Compound & Symmetry & Case & experimental value & Functional & Remark & Result \\
\hline
Au2GaAl3 & Pmmm, orthorhombic & at 3 GPa & - & DFT (PBE) & - & average volume per atom 18.7 Å^3/atom \\
KCdI3 & Pm-3m, cubic & - & - & r2SCAN meta-GGA & - & average volume per atom 42.0 Å^3/atom \\
Si2CGe & Cm & -1.5% biaxial strain in the (001) plane & - & rVV10 & - & average volume per atom 18.4 Å^3/atom \\
HfSi2N4 & Cc & -3.6% uniaxial strain along [100] & - & PBE0@PBE & - & calculated direct band gap 3.971 eV \\
Ti2CN & P3m1 & - & - & PET-OMat-S (machine-learned potential) & - & average volume per atom 9.9 Å^3/atom \\
Ag3Co3Sn2 & R-3m & - & - & PET-OMat-S (machine-learned potential) & - & G_Hill 24.75 GPa; E_VRH 68.70 GPa; c11 173.0 GPa; c12 91.24 GPa; c13 57.89 GPa; c33 164.9 GPa \\
CdZnS2 & P-4m2, tetragonal & - & - & DFT (PBEsol) & - & total energy with respect to the R3m structure -15.23 meV/atom \\
alpha-PbO2-type TiO2 & - & - & TiO2 (phase not stated): formation enthalpy = -944.7 kJ/mol (298 K) & RPBE & doubtful: it includes the strain energy of another functional's geometry & formation energy -2.79 eV per atom \\